DFT results

DFT-r2SCAN gives ScAuIn₅ [P4/mmm] an electronic density of states near the Fermi level (within about 0.4 eV) of 0.418 states/eV per atom.